{"formula": "Cu(111) with 1.1 H/nm² on the terrace", "case": "etch step *Cu + *H → CuH(g) (the Cu is an adatom, and takes H from the terrace), 0.88 nm² surface cell", "xc": "RPBE//r2SCAN+rVV10", "remark": "not checked against measurements; the product is barely a minimum", "reaction energy (to the adsorbed products, before desorption) [eV]": 0.24, "desorption energy of the gaseous product [eV]": 1.53}
{"formula": "reaction Ti(CH3CH(CH3)O)* + H* → Ti* + CH3CH(CH3)OH* on Si-terminated C54-TiSi2(111)", "xc": "RPBE//rev-vdW-DF2", "remark": "this method puts whole depositions too far uphill", "reaction energy (each species adsorbed separately) [eV]": 1.79}
{"formula": "decomposition of chemisorbed or physisorbed CH3N(C)CH2CH2NCH2 to surface-bound CH3N(C)CH2CH2NCH and H on Al/Ni-terminated NiAl(110)", "xc": "RPBE//rev-vdW-DF2", "remark": "not checked against measurements", "reaction energy (each species adsorbed separately) [eV]": 0.03}
{"formula": "Mo (110), bare", "case": "reaction MoO2Cl2 → MoO2Cl* + Cl* at a full inhibitor layer of (dimethylamino)trimethylsilane (bound by SiMe3(NMe2) → SiC5H14N* + ½ H2; 2.0 per nm²), less one molecule per cell,, 1.54 nm² supercell", "xc": "r2SCAN+rVV10", "remark": "not checked against measurements", "reaction energy (from the separated reactants to the adsorbed products) [eV]": -5.44}
{"formula": "Si(001)-(2×1):H surface, apart from the reacting sites", "case": "reaction SiH3* + H* → SiH2* + H2(g) (elimination from an adsorbed fragment; the group's H leaves with the other site's H, and its Si atom bonds to that site) at neighbouring atoms of two dimers in one row (Ge-SiH3 and Ge-H), 2.36 nm² surface cell", "xc": "RPBE//r2SCAN+rVV10", "remark": "not checked against measurements", "reaction energy (to the separated products) [eV]": 0.85, "reaction energy (to the adsorbed products, before desorption) [eV]": 0.87, "desorption energy of the gaseous product [eV]": -0.03}
{"formula": "amorphous Al2O3 surface bearing 7.2 OH groups per nm²", "case": "reaction O-H* + WCl5 → O-WCl4* + HCl at a full inhibitor layer of (dimethylamino)trimethylsilane (bound by SiMe3(NMe2) + H* → SiC3H9* + C2H7N; 2.7 per nm²), less one molecule per cell,, 1.11 nm² supercell", "xc": "r2SCAN+rVV10", "remark": "not checked against measurements; one patch of a glass that a learned potential made; the slab has a lower form", "reaction energy (from the separated reactants to the adsorbed products) [eV]": -1.97, "reaction energy (from the separated reactants to the separated products) [eV]": -1.47}
{"formula": "O atom transfer from adsorbed HCHO to the Si-terminated (112) surface of tetragonal MoSi2, leaving CH2*", "xc": "optB88-vdW//rev-vdW-DF2", "remark": "not checked against measurements", "reaction energy (each species adsorbed separately) [eV]": -0.87}
{"formula": "surface reaction IrF6(ads) + AlI3(ads) → IrF5(ads) + AlFI3(ads) on Al/Ir-terminated IrAl(110)", "xc": "rev-vdW-DF2", "remark": "this method puts whole depositions too far uphill; the surface itself rearranges; a bond is so stretched that an adsorbate may be little more than its pieces", "reaction energy (each species adsorbed separately) [eV]": -2.99}
{"formula": "pristine (100) surface of TiN", "case": "reaction [C4H9S]* + HfCl4 → Cl* + [C4H9S]HfCl3 at a full inhibitor layer of butanethiol (bound by BuSH → C4H9S* + ½ H2; 5.6 per nm²), 1.78 nm² supercell", "xc": "rev-vdW-DF2//r2SCAN+rVV10", "remark": "not checked against measurements; other bonds change too; the reference layer relaxed to a lower form", "reaction energy (from the separated reactants to the separated products) [eV]": 1.95}
{"formula": "non-crystalline SiO2 with 1 mol of OH per 6 mol of Si (simulation cell Si36O75H6)", "case": "reaction Si-O + HF → Si-F + H-O of one molecule with one Si-O bond, a single typical 1.61 Å bond between the attacked Si (bound to 4 O) and the leaving O (bound to 2 Si, bond angle 156°)", "xc": "r2SCAN+rVV10", "remark": "this method missed its lab check on reaction energies; the glass is a bond-switching model; the attacked bond doesn't fully break", "reaction energy (from the free gas and the empty glass, negative if favourable) [eV]": -0.04}
{"formula": "the reaction CH3CH(CH3)CH3* → CH3CH(CH2)CH3* + H* on Al/Co-terminated CoAl(110)", "xc": "RPBE//rev-vdW-DF2", "remark": "not checked against measurements", "reaction energy (each species adsorbed separately) [eV]": 0.15}
{"formula": "Co (0001), bare", "case": "reaction Ru(tmm)(CO)3 → C7H5O3Ru* + H* (by C-H scission; Ru(tmm)(CO)3 = tricarbonyl(trimethylenemethane)ruthenium) at a full inhibitor layer of acetic acid (bound by AcOH → C2H3O2* + ½ H2; 6.8 per nm²), less one molecule per cell,, 1.47 nm² supercell", "xc": "r2SCAN+rVV10", "remark": "not checked against measurements; the inhibitors move aside, over an unknown barrier", "reaction energy (from the separated reactants to the adsorbed products) [eV]": 0.29}